| Formula | Symmetry | Method | Remark | E<sub>g</sub> (r2SCAN+SOC) [eV] |
|---|---|---|---|---|
| CuPdRhS4 | Imma | r²SCAN+SOC | - | 0.08 |
| monoclinic K<sub>3</sub>LaTe<sub>6</sub>Y<sub>2</sub> | C2/m | r²SCAN+SOC | - | 1.48 |
| orthorhombic BaCuS<sub>2</sub>SeY | Cmcm | r²SCAN+SOC | - | 1.34 |
| monoclinic Na<sub>2</sub>Se<sub>4</sub>Si | C2/m | r²SCAN+SOC | - | 1.21 |
| KTP-type FGaKO<sub>4</sub>P | - | r²SCAN+SOC | - | 5.26 |
| sillimanite-type lithium zinc fluorosulfate | - | r²SCAN+SOC | - | 5.28 |
| Rb2AgInCl6 | R-3 | r²SCAN+SOC | - | 1.77 |
| Cs2NaInF6 | Fm-3m | r²SCAN+SOC | - | 6.48 |
| ScOsH5 | Cmcm | r²SCAN+SOC | - | 1.25 |
| triclinic Li<sub>7</sub>O<sub>6</sub>Pa | P1 | r²SCAN+SOC | - | 3.72 |
| Li5AsS4Br2 | Amm2 | r²SCAN+SOC | - | 2.42 |
| Cs2AgYF6 | Fm-3m | r²SCAN+SOC | - | 3.83 |
| tetragonal Ra<sub>3</sub>S<sub>7</sub>Zr<sub>2</sub> | I4/mmm | r²SCAN+SOC | - | 0.91 |
| orthorhombic AlBMg<sub>2</sub>O<sub>5</sub> | Pbam | r²SCAN+SOC | - | 6.24 |
| hexagonal AuLa<sub>3</sub>S<sub>7</sub>Si | P6<sub>3</sub> | r²SCAN+SOC | - | 1.87 |
| In3O4F | Cc | r²SCAN+SOC | - | 1.78 |
| monoclinic In<sub>3</sub>RbS<sub>5</sub> | P2/m | r²SCAN+SOC | - | 1.62 |
| orthorhombic ClI<sub>2</sub>InPb | Cmcm | r²SCAN+SOC | - | 1.75 |
| KAg2Zn2Cl7 | R32 | r²SCAN+SOC | - | 3.51 |
| rhombohedral CeK<sub>2</sub>O<sub>12</sub>W<sub>3</sub> | R-3m | r²SCAN+SOC | - | 2.04 |
| triclinic C<sub>12</sub>H<sub>8</sub>FN<sub>3</sub> | P-1 | r²SCAN+SOC | - | 2.57 |
| monoclinic C<sub>5</sub>H<sub>13</sub>ClN<sub>2</sub>O<sub>2</sub>S | P2<sub>1</sub>/m | r²SCAN+SOC | - | 5.94 |
| monoclinic K<sub>2</sub>Sc<sub>2</sub>Se<sub>6</sub>Sn | C2/m | r²SCAN+SOC | - | 0.84 |
| monoclinic C<sub>12</sub>H<sub>10</sub>HgSe<sub>2</sub> | P2<sub>1</sub>/c | r²SCAN+SOC | - | 2.33 |
| monoclinic AgLaTe<sub>2</sub> | P2/m | r²SCAN+SOC | - | 1.05 |
| BaSrCd2O2S2 | P3m1 | r²SCAN+SOC | - | 2.42 |
| orthorhombic ordered CaTe<sub>0.8</sub>S<sub>0.2</sub> | Immm | r²SCAN+SOC | - | 1.63 |
| tetragonal Ag<sub>2</sub>Cs<sub>2</sub>S<sub>4</sub>Zr | P4<sub>2</sub>/mcm | r²SCAN+SOC | - | 2.51 |
| triclinic C<sub>10</sub>H<sub>8</sub>F<sub>2</sub>O<sub>2</sub> | P1 | r²SCAN+SOC | - | 3.75 |
| trigonal ordered W<sub>0.5</sub>Mo<sub>0.5</sub>Te<sub>1.5</sub>Se<sub>0.5</sub> | P3m1 | r²SCAN+SOC | - | 0.00 |
| monoclinic AgNa<sub>2</sub>NpO<sub>6</sub> | C2/m | r²SCAN+SOC | Its Ag is formally divalent, but has no moment here. Opposed spins weren't tried, and may lie lower and have a far wider gap, so this state and its values may be false | 0.56 |
| monoclinic AgAuBr<sub>4</sub> | C2/c | r²SCAN+SOC | - | 0.40 |